Simulation summary

SrCaCu2O4 [P4/mmm] was studied in PBEsol, where its density of states N(E) averaged over approximately EF ± 0.2 eV equals 0.185 states/eV per atom.

Within r²SCAN+D3(BJ)-ATM, Hf3ZrN4 [Cmmm] (in the Hf3TiN4 lattice) is found to have a density of states N(E) averaged over approximately EF ± 0.2 eV of 0.293 states/eV per atom, a Hill shear modulus of 186.3 GPa, a VRH-averaged elastic modulus E of 473.7 GPa, a polycrystalline Poisson's ratio ν (Hill average) of 0.272, a polycrystalline longitudinal elastic wave velocity vl of 6.812 km/s and a S-wave velocity of the polycrystalline material of 3.815 km/s.

MoVN2 [P4/mmm] (2.5 GPa) was studied in r2SCAN, where its density of states N(E) averaged over approximately EF ± 0.2 eV equals 0.736 states/eV per atom.

Within vdW-DF, Mn2Fe2Co [Cm] (+1.2% equibiaxial strain in (001)) (remark: doubtful) is found to have a density of states N(E) averaged over approximately EF ± 0.2 eV of 1.387 states/eV per atom, a spin polarization ratio near the Fermi energy of -11.32 % and a highest spin magnetic moment among all atomic sites of 1.454 μB.

Within PBEsol, W4MoCAs4 [P3m1] (-2.25% (11-20) biaxial strain, out-of-plane dimension fixed) is found to have a density of states N(E) averaged over approximately EF ± 0.2 eV of 0.423 states/eV per atom, a strain energy Es of 30.11 meV atom⁻¹ and a half-trace of the in-plane stress tensor (compression negative) of -15.32 GPa.

Within LDA, VSn2S6 [P-3m1] (-1% [11-20] uniaxial strain) is found to have a density of states N(E) averaged over approximately EF ± 0.2 eV of 0.287 states/eV per atom, a spin polarization ratio near the Fermi energy of 84.54 % and a highest spin magnetic moment among all atomic sites of 1.365 μB.

Within PBEsol, MoSi2-type Au2Al (12 GPa) is found to have a density of states N(E) averaged over approximately EF ± 0.2 eV of 0.227 states/eV per atom and an average Fermi velocity of 11.64 10⁵ m/s.

Within WC, Fe3CoB4 [Pm] is found to have a density of states N(E) averaged over approximately EF ± 0.2 eV of 0.683 states/eV per atom, a spin polarization ratio near the Fermi energy of -72.71 % and a highest spin magnetic moment among all atomic sites of 1.310 μB.

Within r2SCAN, PdSe [P63mc] is found to have a density of states N(E) averaged over approximately EF ± 0.2 eV of 0.854 states/eV per atom, an average Fermi velocity of 4.770 10⁵ m/s and an energy relative to the P42/m phase of 275.3 meV atom⁻¹.

TiNb2TaC4 [P2/m] (+2.4% biaxial strain in the (100) plane) was studied in PBE, where its density of states N(E) averaged over approximately EF ± 0.2 eV equals 0.355 states/eV per atom, its strain energy Es equals 21.41 meV atom⁻¹ and its half-trace of the in-plane stress tensor (compression negative) equals 13.05 GPa.

Within vdW-DF2, ScBN2 [P-6m2] is found to have a density of states N(E) averaged over approximately EF ± 0.2 eV of 0.318 states/eV per atom and an average Fermi velocity of 1.886 10⁵ m/s.

Within PBE, MnCo6Pt [P4/mmm] (remark: doubtful) is found to have a density of states N(E) averaged over approximately EF ± 0.2 eV of 1.064 states/eV per atom, a spin polarization ratio near the Fermi energy of -61.41 % and a highest spin magnetic moment among all atomic sites of 2.535 μB.